[r2SCAN+rVV10] BaSrCu (space group Pm): hydrostatic bulk modulus = 13.6 GPa
[r2SCAN] Hf₈MnPt₂ (space group C2/m): nearest neighbours (Hf–Mn) = 2.52 Å, nearest neighbours (Hf–Pt) = 2.60 Å
[r2SCAN] Sc₆MgNi₂ (space group Immm): energy of formation = -0.2 eV per atom
[r2SCAN] YCu₄Ge₂ (space group P4₂/mnm): width of hyperbolic range = 0.00 eV, mean interband ε2 from 800 to 2500 nm = 39
[r2SCAN] V₃Fe₂ (space group P4/mmm): reflectance (450 nm) = 53 %, reflectance (550 nm) = 51 %, reflectance (633 nm) = 54 %, reflectance (650 nm) = 54 %
[r2SCAN+rVV10] Cs₂AgGdCl₆ (space group Fm3̄m): electron density of states mass = 27 m_e, effective density of conduction states at 300 K = 3.5e+21 per cm³, distance to the next conduction band of its spin = 0.06 eV, distance to the conduction bottom of the other spin = 1.05 eV, hole mass = 1.1 m_e, hole density of states mass = 5.9 m_e
[r2SCAN] Ce3Pb3Sn4 (space group Cmmm): states at the Fermi level = 0.56 per eV per atom
[r2SCAN+rVV10] BaCuBi (space group P6₃/mmc): sunlight absorbed by an opaque piece = 56 %, daylight through a 10 nm film = 28 %, width of hyperbolic range = 0.00 eV, mean interband ε2 from 800 to 2500 nm = 5.9
[r2SCAN+rVV10] CuAu-I-type Ga₂SbAs: elastic constant (C11) = 124 GPa, elastic constant (C12) = 21.9 GPa, elastic constant (C13) = 45.1 GPa, elastic constant (C33) = 102 GPa, elastic constant (C44) = 50.1 GPa, elastic constant (C66) = 28.3 GPa
[r2SCAN] YScSi₂ (space group Amm2): mean interband ε2 from 800 to 2500 nm = 18
[r2SCAN+U] CrTiVO₆ (space group P4₂nm): energy above hull = 52 meV/atom, density = 4.55 g/cm³
[r2SCAN] NbAs₂ (space group C2/m): bulk modulus = 135 GPa
[r2SCAN] Mg3MnAu4 (space group P4/mmm): nearest neighbours (Mn–Au) = 2.78 Å, nearest neighbours (Mg–Au) = 2.83 Å
[r2SCAN+rVV10] Cs₂Au₂ThSe₄ (space group C2/m): distance to the next valence band = 0.40 eV
[r2SCAN] Ir₄InSn₆ (space group I4̄2m): interband ε2 (3 eV) = 19, interband ε2 (5 eV) = 12
[r2SCAN+rVV10] C₇H₉ClN₄O₄S (space group P1̄): computed least direct gap slope with log volume = -0.91 eV, hydrostatic bulk modulus = 16.1 GPa
[r2SCAN] CeCo₄B₄ (space group P4₂/nmc): electrons per atom (filled shells, Ce 5d) = 2.6, band centre from the Fermi level (filled shells, Ce 5d) = -3.91 eV, electrons per atom (filled shells, Ce 4f) = 1.0, band centre from the Fermi level (filled shells, Ce 4f) = -1.41 eV, electrons per atom (filled shells, Co 3d) = 7.8, band centre from the Fermi level (filled shells, Co 3d) = -2.54 eV
[r2SCAN+rVV10] C₁₆H₂₁BrO (space group P2₁): mean electron mass = 17.00 electron masses
[r2SCAN+U shifted to the HSE06 gap] ZnNiCr₄O₈ (space group Cm): onset of direct absorption at 1 per μm = 3.91 eV, computed onset above band gap = 0.04 eV, onset of direct absorption at 10 per μm = 4.73 eV, direct absorption at 589 nm = 0.00 per μm, efficiency of an ideal solar cell 0.5 μm thick by direct absorption = 0.1 %
[r2SCAN] Ce₂ZrGeN₅ (space group Cmc2₁): energy of formation = -1.3 eV per atom
[r2SCAN] VFe₆Co (space group P4/mmm): magnetisation = 1.87 T, spin polarisation at Fermi level = 0.0 %
[r2SCAN] Zr₂Pt₉Al (space group P4/mmm): colour CIELAB (L*) = 81, colour CIELAB (a*) = 0.00, colour CIELAB (b*) = -2, colour CIELAB (C*) = 2
[r2SCAN] La6InSn (space group P4/mmm): elastic constant (C11) = 63.2 GPa, elastic constant (C12) = 26.8 GPa, elastic constant (C13) = 26.9 GPa, elastic constant (C33) = 63.6 GPa, elastic constant (C44) = 29.7 GPa, elastic constant (C66) = 29.1 GPa
[r2SCAN] Ba₃Mg₂Zn₄ (space group C2/m): permittivity at 633 nm (ε1) = -9.4, permittivity at 633 nm (ε2) = 10